Simulation summary

- Zr3HfC3N (R3m), (0001) plane strained biaxially by +0.8%: DFT-PBEsol density of states within about 0.2 eV of the Fermi level 0.168 states/eV per atom, energy relative to the unstrained cell 2.501 meV/atom, mean in-plane stress, positive in tension 4.224 GPa
- W3MoSe6Te2 (Pm), -1.6% biaxial strain in the (001) plane: DFT-PBE (remark: doubtful) mean electron effective mass 0.42 m_e